Calculations on Ir(CH2CHCH2)3* + O* → Ir(CH2CHCH2)2(CH2CHCH)* + OH* on Ir(111) (5.0 O/nm² precoverage) (simulation cell of 1.61 nm² in the surface plane) with rev-vdW-DF2 (remark: the barrier may be too high, as the path starts above the reactants' lowest state) yield a C-H separation at the saddle point for the dissociating bond of 1.30 Å, a H-O separation at the saddle point for the nascent bond of 1.45 Å, a ν‡ (magnitude of the imaginary frequency, fixed slab) of 906 1/cm, a net Bader charge of the adsorbate at the transition state of -0.31 e and a ΔZPE‡ (forward) of -0.11 eV.